DFT results

Formula & System & Method & Mean copper-copper bond length to the surface before the kick [angstrom] & Mean I-Cu bond length between it and the substrate before the kick [angstrom] & Cu-I bond distance internal to the group, pre-kick [angstrom] & net Bader (AIM) charge on the group in the pre-recoil state [e] & Bader effective charge of the struck copper atom before momentum transfer [e] & pre-recoil average Bader net charge of the copper atoms bonded to it [e] \\
\hline
initially bare Cu(111), then modified (added I: 1.5 per nm²) & recoil ejection of CuI from the surface, kick along the outward normal to the group CuI as a whole with ligands that it shared with its neighbours, which has 9 Cu-Cu and 2 I-Cu bonds to the surface and whose Cu lies 2.22 Å below the highest atom, 0.66 nm² cell at 0 K & r²SCAN & 2.53 & 2.67 & 2.67 & -0.24 & 0.06 & 0.01 \\